Computed values

Formula & Space group & Method & Heat of formation [eV atom⁻¹] \\
\hline
intermetallic WZnAl$_2$ & I$\bar{4}$m2 & r2SCAN & -0.13 \\